Simulation summary

La2Th3N5 (I4/mmm)
functional: r²SCAN+rVV10
ΔHf: -1.74 eV per atom